Computed values

| Formula | Symmetry | System | Functional | Remark | Result |
|---|---|---|---|---|---|
| monoclinic zirconia | P2₁/c | (Mg_Zr + Ta_Zr) complex, charge 0, spin 1/2, about C1 symmetry, nucleus: Mg with 6 O at 2.08 to 2.24 Å, part of the defect, 2.18 Å from the atom with the most spin | PBEsol on HSE06 geometries | this charge is never the stable one | ∫(ρ↑ − ρ↓) dV over the atom's Voronoi cell -0.003 electrons |
| otherwise uncovered (110) surface of InP | - | reaction CH3* → CH2* + H* (decomposition of an adsorbed fragment; the group's H moves to a surface P atom that is three or more bonds from its site, and its C atom bonds to a surface In atom that is two bonds from its site) at two bonded surface atoms (In-CH3 and P-H), slab model with a 1.47 nm² lateral cell | HSE06-D3(BJ)//r²SCAN+rVV10 | not checked against measurements | reaction energy (negative = exothermic) 2.06 eV; ΔE to the best-site product found 1.21 eV |
| the aqueous cleavage of the Si-O bond of SiF3-OSn(OH)3 (a cluster model of a silicate of Sn) by HF2⁻ | - | 3 further explicit waters, etchant at 1 mol/L, associative path | PBE0-D3(BJ)/SMD//B3LYP-D4 | this method missed its lab check; in ωB97M-V/SMD it lies below a neighboring minimum, so is no barrier from that side; includes the metal's uptake of water; the metal may hold too few waters; forms with a further bridge, which can be much lower, were left out | ΔG(TS4) vs. separated reactants (2 H transfers, 25 °C) -51.8 kJ mol⁻¹ |
| zircon (ZrSiO₄) | - | (F_O + V_Zr) complex, charge 0, spin 1/2, about C1 symmetry, nucleus: O with 1 Si at 1.61 Å and 2 Zr at 2.15 to 2.28 Å, 2.72 Å from the atom with the most spin | r²SCAN on HSE06 geometries | this charge is never the stable one | ∫(ρ↑ − ρ↓) dV over the atom's Voronoi cell 0.036 electrons |
| HfAl₃ | I4/mmm | free-standing (101) slab, 2.96 nm thick,, D0₂₂ structure, 33 atomic layers, Al-terminated on both faces with the cut 0.90 Å above the next Al layer | RPBE on rescaled r²SCAN geometries | partly reconstructed from the ideal cut | N(EF) 0.308 states/(eV atom) |
| α-quartz SiO2 | P3221 | Ge on Si's site next to interstitial Li, charge 0, spin 1/2, about C1 symmetry, nucleus: O with 2 Si at 1.61 Å, 3.35 Å from the atom with the most spin | PBEsol on HSE06 geometries | this charge is never the stable one | Fermi contact hyperfine coupling a_iso of ¹⁷O -16.5 MHz; anisotropic ¹⁷O hyperfine coupling constant b (A∥ = a + 2b) -1.52 MHz; quadrupolar coupling constant χ of oxygen-17 -5.20 MHz; ∫(ρ↑ − ρ↓) dV over the atom's Voronoi cell 0.030 electrons |
| gas-phase ion-pair formation e⁻ + Ru(CO)2(tBu-dad) → Ru(CO)2⁺ + tBu-dad⁻ + e⁻ | - | tBu-dad: 1,4-di-tert-butyl-1,4-diazabutadiene | PBE0-D3(BJ)//ωB97X-D3(BJ) | not checked against measurements; a ground state's spin is unsure | thermodynamic threshold (T = 0 K) 10.12 eV |
| gaseous W(CO)5(SMe2)⁻ | - | doublet, in loosely held pieces, anion of: pentacarbonyl(dimethyl sulfide)tungsten | ωB97X-D3(BJ) | - | zero-point vibrational energy (ZPVE) 3.191 eV |
| Ge (germanium) | - | (In_Ge + V_Ge) complex, lowest-energy structure taken separately for each charge | DD-r²SCAN | the spin is unsure | acceptor ionization energy (0/−) 0.14 eV; linear pressure coefficient of ε(0/-1) − E_VBM 1 meV/GPa; ∂(E_CBM − ε(0/-1))/∂P 47 meV/GPa |
| amorphous In-Zn-O with In:Zn = 5:1 | - | O atom (neighbours Zn at 1.88 Å (which has 4 O), In at 2.03 Å (5 O), In at 2.08 Å (5 O); 2.62 Å from the defect) at an O vacancy holding one H (charge +1; as H on metal; the missing O was bonded to 3 In; nearest metals In at 2.0 Å, In at 2.3 Å, In at 2.3 Å, Zn at 3.0 Å and In at 3.4 Å) | HSE06 ΔSCF on r²SCAN geometries | not checked against measurements; a learned potential made the glass; without the cell's charged background, about 0.2 eV higher per unit of positive charge | XPS chemical shift ΔEb of the O 1s level relative to its mean in the defect-free film 0.05 eV |
| an extra C atom in amorphous Ta50Si20N30 | - | in one cell, at the most stable site, with nearby atoms Ta 2.11, Ta 2.11, Ta 2.19, Ta 2.25, Ta 2.43, Ta 2.44 Å away, without zero-point energy | r2SCAN meta-GGA | not checked against measurements; a learned potential made the glass | solution energy per atom at the lowest-energy site, referenced to diamond -0.65 eV |
| HfZrO4 | Pc | F on O's site, on the O site with 1 Hf + 2 Zr neighbours at a mean 2.11 Å, net spin 1 μB at charge 0 and 0 μB at charge -1 | DD-r²SCAN | a lower electronic state was found; the host also self-traps holes; such values missed their lab check | spectral width of the emission at T = 0 K (h⁺ capture, initial q = -1) 0.49 eV |
| single Si adatom on the Rh(110) surface | - | - | r²SCAN+rVV10 | not checked against measurements; the slab's magnetism may be an artefact | energy of adsorption from the free atom (negative for stable adsorption) -6.758 eV |
| unmodified ruthenium (0001) | - | ordered monolayer of the alcohol C10H5F17O (R-OH → RO* + ½ H2, R = 1H,1H,2H,2H-perfluorodecyl), Γ = 2.65 molecules nm⁻², 1/cell | rev-vdW-DF2 | this kind of calculation missed its lab check | molecular layer thickness, taken as the vertical distance from the uncoated surface's top atom to the layer's top atom, H not counted 11.2 Å |
| clean α-Al₂O₃(0001) | - | C atom (bonded to 2 H, N and C) of intact adsorbed HNEtMe, adsorbed at a surface density of 0.73 × 10¹⁴ per cm² | r²SCAN on r²SCAN+rVV10 geometries | - | ground-state Bader charge of C 0.32 e; Bader charge of C with the core hole (hole charge included) -0.77 e; Bader electrons gained by the adsorbate upon core-hole creation (overestimates the charge transfer) 0.08 |
| gas-phase ion-pair formation e⁻ + ZnEt2(NH3) → ZnEt(NH3)⁺ + C2H5⁻ + e⁻ | - | - | CCSD(T)//ωB97X-D3(BJ) | not checked against measurements | thermodynamic threshold (T = 0 K) 8.10 eV |
| the reactant complex of the gas-phase protolysis IrCl3 + N2H4 → Ir(NH2NH)Cl2 + HCl | - | triplet | r²SCAN-D4//ωB97X-D3(BJ) | not checked against measurements; strong spin-orbit coupling is left out | H − H(separated reactants) at 298 K -183.9 kJ mol⁻¹ |
| unmodified molybdenum (110) | - | ordered monolayer of the alcohol C4H10O (R-OH → RO* + ½ H2, R = butyl), Γ = 3.58 molecules nm⁻², 1/cell | rev-vdW-DF2 | this kind of calculation missed its lab check; such tilts were far too large | tail-group tilt (from surface normal) 61 ° |
| Co (cobalt) | P6₃/mmc | free-standing (0001) slab, 0.79 nm thick,, slab of 4 atomic layers, ordered O adlayer (9.6 atoms/nm²) on the top surface | RPBE on rescaled PBEsol geometries | not checked against measurements | E_ads per O atom (vs. ½ O₂, negative = exothermic, ZPE excluded) -1.95 eV |
| Si₀.₅Ge₀.₅(100) with each dimer bearing OH at its Si end and H at its Ge end, on alternating sides from dimer to dimer along the row | - | band of the bend of OH bonded to Si (mixed with the Si-O stretch of OH bonded to Si; motion of the slab's own bonds; one mode per cell) at the reacting site before the step O-H* + MoO2Cl2 → O-MoO2Cl* + HCl, computational cell 1.2 nm² in area | rev-vdW-DF2 | not checked against measurements; one random arrangement of the alloy | IIR per cell (E ⊥ surface) 11 km/mol |
| In-Ga-Zn oxide (amorphous, 4:1:1 metal atomic ratio) | - | In atom (bonded to 6 O; 3.11 Å from the defect) at interstitial H (charge -1; as H on metal; nearest metals In at 1.8 Å, In at 2.1 Å, Zn at 3.0 Å, In at 3.1 Å and In at 3.4 Å) | LAK on r²SCAN geometries | such values missed their lab check, which had only other elements; a learned potential made the glass; usually not the lowest form at this charge | C_Q (e²qQ/h) of ¹¹⁵In 195 MHz |
| 4H-SiC | P63mc | Ga on C's site, 4H polytype, hexagonal (h) C site, neutral, 1 unpaired electron, averaged over directions | r²SCAN + T-matrix and Boltzmann transport | this method missed its lab check; leaves out scattering by the defect's spin or reorientation; rough, as its electronic state depends on the k-points | lattice thermal conductivity at 300 K for a defect concentration of 1 × 10¹⁷ cm⁻³ 423 W/m-K; κph (T = 300 K, n_def = 1 × 10¹⁸ cm⁻³) 389 W/m-K; κph (T = 300 K, n_def = 1 × 10¹⁹ cm⁻³) 278 W/m-K; lattice heat conductivity for 1 × 10²⁰ defects per cubic centimetre at 300 K 130 W/m-K |
| In-Ga-Zn oxide (amorphous, 2:1:3 metal atomic ratio) | - | Ga atom (with a share of the trapped electrons; neighbours O at 1.83, 1.94 and 1.98 Å; nearest metal In at 2.70 Å; 3.02 Å from the defect) at an O vacancy holding one H (charge -1; as H on metal; the missing O was bonded to 2 In, 1 Ga and 1 Zn; nearest metals In at 2.0 Å, In at 2.2 Å, Zn at 2.5 Å, Ga at 3.0 Å and Zn at 3.1 Å) | LAK ΔSCF on r²SCAN geometries | not checked against measurements; a learned potential made the glass; metals trap two of the electrons, and in HSE06 such forms are almost never as stable as charge +1; without the cell's charged background, about 0.2 eV higher per unit of positive charge | XPS chemical shift ΔEb of the Ga 2p level relative to its mean in the defect-free film -0.43 eV |
| Cu (copper) | Fm3̄m | ordered alloy formed by replacing 1 out of every 16 Cu atoms with Mn, charge-neutral Cu₁₅Mn supercell (Im-3m) under uniaxial tensile stress along [110] | r2SCAN meta-GGA | - | total magnetic moment of the 16-atom cell at a tensile strain of 7.5% 4.35 μB; total magnetic moment of the 16-atom cell at a tensile strain of 8.1% 4.36 μB; total magnetic moment of the 16-atom cell at a tensile strain of 8.8% 4.36 μB; total magnetic moment of the 16-atom cell at a tensile strain of 10% 4.36 μB |
| unmodified iridium (111) | - | ordered monolayer of the alkyne C12H5F17 (R-C≡CH → RCC* + ½ H2, R = 1H,1H,2H,2H-perfluorodecyl), Γ = 3.14 molecules nm⁻², 2/cell | rev-vdW-DF2 | not checked against measurements; a thicker slab probably binds a little more strongly | ΔE_rxn per molecule (vs uncoated surface + gas, negative if favourable) -2.45 eV; reaction energy per unit area relative to the uncoated surface and gas-phase molecules (negative = favorable) -7.7 eV/nm² |
| monoclinic HfO2 | P21/c | Mg on Hf's site next to interstitial H, net spin 1 μB at charge 0 and 0 μB at charge -1 | HSE06 hybrid DFT | one charge is never the lowest (negative U); the host also self-traps holes; such energies were too low in their lab check | vertical optical ionization energy, hole to the valence band, initial charge state 0 2.35 eV |
| ZrI* dissociation to Zr* + I* on Al-terminated ZrAl₃(110) (D0₂₃ structure) | - | - | r²SCAN+rVV10//rev-vdW-DF2 | the same calculation in rev-vdW-DF2 missed its lab check | activation barrier relative to the adsorbed reactant 1.03 eV |
| an extra Y atom in amorphous sp²-bonded BN | - | mean over cells' lowest sites | r²SCAN+rVV10 on r²SCAN geometries | not checked against measurements; the glass is a bond-switching model; a charge between them is left out, as it didn't stay on the guest | (3+/+) CTL above the VBM 0.46 eV |
| acetic acid attack in water that cleaves the In–As bond of an In(OH)₂(H₂O)-AsH₂ cluster used to model InAs | - | with 3 extra explicit water molecules and 1 M etchant, route where the new group first attaches to the metal | ωB97M-V/SMD//B3LYP-D4 | this method missed its lab check; includes the metal's uptake of water; the metal may hold too few waters | TS3 electronic energy (In-As bond breaks, vs. free reactants) -47.8 kJ mol⁻¹ |
| Zn₀.₆₇Mg₀.₃₃O, layered hexagonal, buckling suppressed by constraint, Si dopant on 4.17% and compensating V_cation on 4.17% of cation sites | - | zero pressure, one Zn₂₈Mg₁₆Si₂O₄₈ SQS | DFT-LDA | not checked against measurements | unit-cell dimension a 3.390 Å; cell parameter c 4.274 Å |
| 3-atom Rh cluster on θ-TaN(0001) terminated by one monolayer of NH in the next N positions | - | lowest-energy isomer identified, without surface reaction | DFT (PBEsol) | the same calculation in r2SCAN+rVV10 missed its lab check; the intact adatom is only metastable; an idealized termination | energy released per atom when isolated adatoms aggregate into the cluster (positive if exothermic) 1.76 eV |
| In-Ga-Zn oxide (amorphous, 2:3:1 metal atomic ratio) | - | O atom (bonded to 1 In and 2 Ga at 1.85 to 2.18 Å), non-defective cell, melt-quench realization 5 | r2SCAN meta-GGA | such values missed their lab check; a learned potential made the glass | C_Q (e²qQ/h) of ¹⁷O 5.60 MHz; electric-field-gradient (EFG) asymmetry η 0.53 |